Computed values

r2SCAN+rVV10 predicts that Gd2SnBr2 in P-3m1, #164 has a formation energy of -1.50 eV/atom.